DFT results

We ran DFT-r2SCAN on Ca7MgSeSTe6 in Pm (remark: doubtful: the cell and its end members may not have kept one structure) and found that its ΔH_mix relative to Mg8SeSTe6 (Pm) and Ca8SeSTe6 (Pm) is -2.073 meV atom⁻¹.